DFT results

DFT (r2SCAN) run on amorphous In-Zn oxide (In:Zn = 5:1), In atom (bonded to 6 O at 2.17 to 2.33 Å), defect-free, quenched sample 6 (remark: such values missed their lab check, which had only other elements; a learned potential made the glass) finished: ¹¹⁵In C_Q = 182 MHz, EFG tensor asymmetry = 0.70
DFT (r2SCAN) run on amorphous indium zinc oxide with an atomic In:Zn ratio of 2:1, In atom (bonded to 6 O at 2.10 to 2.24 Å), quenched structure 8, no defects (remark: such values missed their lab check, which had only other elements; a learned potential made the glass) finished: ¹¹⁵In C_Q = 185 MHz, EFG tensor asymmetry = 0.35
LAK on r2SCAN geometries run on amorphous In-Ga-Zn oxide (In:Ga:Zn = 3:2:1), In atom (bonded to 5 O; 3.52 Å from the defect) at an O vacancy holding one H (charge +1; as H on metal; the missing O was bonded to 3 In; nearest metals In at 2.0 Å, In at 2.5 Å, In at 3.2 Å, In at 3.3 Å and Ga at 3.5 Å) (remark: such values missed their lab check, which had only other elements; a learned potential made the glass) finished: ¹¹⁵In C_Q = -126 MHz
HSE06 on r2SCAN geometries run on amorphous indium gallium oxide with an atomic In:Ga ratio of 3:1, In atom (with a share of the trapped electrons; neighbours O at 2.08, 2.18 and 2.24 Å; nearest metal In at 2.97 Å; 1.56 Å from the defect) at an O vacancy (charge 0; the missing O was bonded to 3 In; nearest metals In at 1.6 Å, In at 2.2 Å, In at 2.6 Å, In at 2.8 Å and Ga at 3.0 Å) (remark: such values missed their lab check, which had only other elements; a learned potential made the glass) finished: ¹¹⁵In C_Q = -307 MHz, EFG tensor asymmetry = 0.46